We ran r2SCANh on Sn2MgCaP4 (I-4, tetragonal) and found that its net moment is 0.0 μB/atom.

When A15 PtV3 (Pm-3n, cubic) is calculated with GGA-PBE, the energy of formation is -0.4 eV/atom.